First-principles data

transition-state theory on HSE06-D3(BJ)//r2SCAN+rVV10 gives the etch step (*O)3Si(OH) + HCl(g) → (*O)3SiCl + H2O(g) (HCl replacing OH) on amorphous SiO2 with 4.1 OH per nm² (at a site where one Si atom starts bonded to O at 1.59, O at 1.61, O at 1.64, O at 1.65 Å, 1.45 nm² cell) (remark: r2SCAN+rVV10 missed its lab check on barriers; a lower path may exist; one patch of a glass that a learned potential made; one site of one small amorphous model; the surface is metastable, as it has a lower form) a log10 of the pseudo-first-order rate constant in s⁻¹ per free site, from the gas at 1 Torr and 25 °C of -15.0, a log10 of the pseudo-first-order rate constant in s⁻¹ per free site, from the gas at 1 Torr and 250 °C of -7.5, a log10 of the pseudo-first-order rate constant in s⁻¹ per free site, from the gas at 1 Torr and 600 °C of -3.4, a log10 of the rate constant (s⁻¹) from the adsorbed state at 25 °C of -12.7, a log10 of the rate constant (s⁻¹) from the adsorbed state at 250 °C of -1.9 and a log10 of the rate constant (s⁻¹) from the adsorbed state at 600 °C of 3.9.
transition-state theory on rev-vdW-DF2//r2SCAN+rVV10 gives the reaction SiH2(g) + Cl* → SiH2Cl* (insertion in a surface bond) at a surface Si atom on Cl/Si(110) (periodic surface cell, 1.25 nm²) (remark: not checked against measurements; a structure isn't fully relaxed; includes the strain of a crowded layer) a lg(r/s⁻¹) per free surface site, gas → TS, 1 Torr, 400 °C of 1.7, a lg(r/s⁻¹) per free surface site, gas → TS, 1 Torr, 600 °C of 1.8, a lg(r/s⁻¹) per free surface site, gas → TS, 1 Torr, 800 °C of 1.9 and a lg(r/s⁻¹) per free surface site, gas → TS, 1 Torr, 1000 °C of 2.0.
transition-state theory on HSE06-D3(BJ)//r2SCAN+rVV10 gives the reaction SiH2Cl2(g) → SiHCl2* + H* (dissociative adsorption) at the two atoms of one dimer (bare Ge and bare Ge) on bare Si(001)-2×1 capped with three atomic layers of Ge (periodic surface cell, 2.36 nm²) (remark: r2SCAN+rVV10 missed its lab check on barriers) a lg(r/s⁻¹) per free surface site, gas → TS, 1 Torr, 400 °C of 0.3, a lg(r/s⁻¹) per free surface site, gas → TS, 1 Torr, 600 °C of 0.6, a lg(r/s⁻¹) per free surface site, gas → TS, 1 Torr, 800 °C of 0.8, a lg(r/s⁻¹) per free surface site, gas → TS, 1 Torr, 1000 °C of 1.0, a log10 of the rate constant in s⁻¹ from the adsorbed state at 400 °C of 7.5 and a log10 of the rate constant in s⁻¹ from the adsorbed state at 600 °C of 8.5.